DFT results

We ran DFT (PBEsol) on chalcopyrite copper aluminum telluride (+1.5% (001) biaxial strain) and found that its hole conductivity effective mass (directional harmonic mean) is 0.229 m_e, its strain energy per atom is 2.481 meV/atom and its mean in-plane stress σ∥ (positive = tensile) is 1.004 GPa.
When C₃GeSi₁₀ (space group R3m) is calculated with rev-vdW-DF2, the formation energy from the elements is 0.59 eV per atom.
When Nb₂VW (space group P4/mmm) is calculated with DFT (r2SCAN), the single-crystal elastic constant C13 is 161.3 GPa, the single-crystal elastic constant C33 is 295.9 GPa, the single-crystal elastic constant C44 is 10.54 GPa, the Voigt-Reuss-Hill Poisson ratio ν_VRH is 0.440, the longitudinal acoustic velocity (polycrystalline average) is 4.737 km/s and the aggregate shear-wave velocity VS is 1.554 km/s.
When Pd2Cu5 (space group C2/c) is calculated with EAM (force field) (remark: without LO-TO splitting), the top zone-centre optical mode is 242 cm⁻¹.
We ran r2SCAN+rVV10 on Nb₂PdTe₆ (space group C2/m) (uniaxial [010] strain of -4.5%) and found that its a is 13.88 Å, its b-axis length is 3.414 Å, its c-axis length is 11.37 Å, its calculated density is 7.337 g/cm^3, its average nearest-neighbor distance is 2.717 Å and its shortest Pd–neighbor distance in the first coordination shell is 2.634 Å.
When MoRuSi (space group Pnma) is calculated with mBEEF (remark: doubtful: it includes the strain energy of another functional's geometry), the formation energy from the elements is -0.37 eV per atom.
We ran r2SCAN+rVV10 on Al₃Ni₄W (space group I4/mmm) and found that its N(E) within ~0.2 eV of EF is 0.499 states/eV per atom.
We ran PBE0 on BaCdBiF (space group P4/nmm) (on the lattice of BaMgBiF) and found that its calculated Eg^dir is 1.601 eV.
We ran DFT-LDA on Ge₂Ir₂U (space group I4/mmm) (+3% (001) biaxial strain) (remark: not the ground state) and found that its total magnetic moment per atom is 0.44 μB per atom.
When Hg₃S₄Se₂Zn₃ (space group P3m1) is calculated with DFT (PBEsol), the average volume per atom is 23.2 Å^3/atom.
We ran DFT (r2SCAN) on K3SeO4F (space group I4/mcm) (remark: doubtful) and found that its hole conductivity effective mass (directional harmonic mean) is 3.026 m_e.
We ran hybrid DFT (HSE06) on RuCo7 (space group P-6m2) (remark: doubtful: the run may have ended in a false, metastable or unconverged electronic or spin state) and found that its formation energy from the elements is -0.05 eV per atom.